{"formula": "CoNiSi4", "sg": "Pmmn", "xc": "PBE", "a-axis length [Å]": 3.800, "b [Å]": 5.387, "lattice constant c [Å]": 7.615, "crystal density [g/cc]": 4.899, "avg. NN distance r_NN [Å]": 2.311, "separation of the closest pair of atoms [Å]": 2.297}